When interstitial Ag in amorphous In2O3 is calculated with HSE (remark: this method missed its lab check; a learned potential made the glass; only 2 of 6 sites gave a value), the σ of the vertical level E − EV over sites, q = +3 → +2 is 0.28 eV.
When the 193Ir Mössbauer spectrum of CoIr2 (P-3m1) is calculated with r²SCAN, the Ir Mössbauer ΔEQ is 0.40 mm/s, the EFG Vzz (Ir) is 2.61 ×10²¹ V/m² and the iridium electric field gradient (EFG) asymmetry parameter is 0.00.